Computed values

hexagonal Laves phase LaOs2 / DFT-r2SCAN / ratio of the DOS at EF to the average DOS on the fuller side 0.89 / average density of states on the fuller side 1.07 per eV per atom
tetragonal LiSc2Mg3Pt2 (P-4m2) / DFT-r2SCAN / ratio of the DOS at EF to the average DOS on the fuller side 1.85 / average density of states on the fuller side 0.45 per eV per atom